First-principles data

| Compound | Space group | System | Functional | Remark | Surface energy γ [J/m²] |
|---|---|---|---|---|---|
| RhZrMg (001) | Pnma, no. 62 | 4.1 Å thick film | DFT-PBEsol | - | 2.0 |
| Rh3MnHf4 (110) | P4/mmm, no. 123 | 11.4 Å thick film | DFT-HSE06 | doubtful: it includes the strain energy of another functional's geometry | 1.8 |